Compound & System & Theory & Remark & Result \\
\hline
aqueous oxidation of the Si-Si bond of SiF-Si under the dimer of a nine-atom cage cut from Si(100) and capped with H (a cluster model of silicon) by peracetic acid & 3 extra explicit H2O, [etchant] = 1 M, multistep oxidation pathway & PBE0-D3(BJ)/SMD//B3LYP-D4 & this method missed its lab check & G_rel of the reactant complex (RC) at 25 °C, with the infinitely separated reactants set to zero 29.4 kJ mol⁻¹; ΔG‡(TS1) vs. separated reactants (Si–O formation + H transfer, 25 °C) 66.1 kJ mol⁻¹; ΔGIM relative to the sum of the isolated reactants (adduct intermediate, T = 25 °C) 62.8 kJ mol⁻¹; second transition-state free energy at 25 °C for silicon–oxygen bond formation with hydrogen transfer and cleavage of the Si–Si and O–O bonds, referenced to infinitely separated reactants 67.7 kJ mol⁻¹; free energy of the product complex with respect to the isolated reactants at 25 °C -463.9 kJ mol⁻¹ \\
aqueous Nb-O scission with H2O2 as the etching species (no O-O cleavage, NbO(OH)2-ONbO(OH)2 cluster for Nb2O5) & 3 additional explicit waters, etchant concentration 1 mol/L, via initial coordination of the entering group to the metal & ωB97M-V/C-PCM//B3LYP-D4 & this method missed its lab check; includes the metal's uptake of water; the metal may hold too few waters; forms with a further bridge, which can be much lower, were left out & G_rel of the reactant complex (RC) at 25 °C, with the infinitely separated reactants set to zero 2.3 kJ mol⁻¹; relative free energy ΔG of IM1 at 25 °C (bond still intact, new ligand other than water at the metal centre, separated reactants taken as zero) -33.8 kJ mol⁻¹; ΔG‡(TS2, H transfer) measured from the separated reactants at 25 °C -28.7 kJ mol⁻¹; second-intermediate free energy referenced to the free reactants (bond not yet broken, entering group other than water bonded to the metal, 25 °C) -25.4 kJ mol⁻¹; ΔG of INT3 vs. separated reactants (bond intact, new ligand other than H2O on the metal, 25 °C) -36.0 kJ mol⁻¹; free energy of the product complex with respect to the isolated reactants at 25 °C -31.7 kJ mol⁻¹ \\